[HSE] InIr2Zr (100) in I4/mmm, tetragonal, 6.4 Å film: density of states within about 0.2 eV of the Fermi energy = 0.646 states/eV per atom
[HSE] Zr2YN3 (11-20) in P-3m1, trigonal, 9.8 Å film: density of states within about 0.2 eV of the Fermi energy = 0.225 states/eV per atom
[LDA] GeSiC in I41md, (100) surface, 10.0 Å film: density of states within about 0.2 eV of the Fermi energy = 0.258 states/eV per atom
[r²SCAN] Zr2Ga in P63/mmc, (10-10) surface, 12.5 Å film: density of states within about 0.2 eV of the Fermi energy = 1.155 states/eV per atom
[vdW-DF3-opt1] AuAsTe in C2/m, (100) surface, 11.5 Å film: density of states within about 0.2 eV of the Fermi energy = 0.158 states/eV per atom
[r²SCAN] PdSr3Ba (100) in I4mm, tetragonal, 6.0 Å film: density of states within about 0.2 eV of the Fermi energy = 0.726 states/eV per atom
[GGA-PBEsol] post-perovskite IrCaO3 (110), 12.1 Å film: density of states within about 0.2 eV of the Fermi energy = 0.542 states/eV per atom
[HSE] HfZr2MoC4 in C2/m, (010) surface, 8.1 Å film: density of states within about 0.2 eV of the Fermi energy = 0.253 states/eV per atom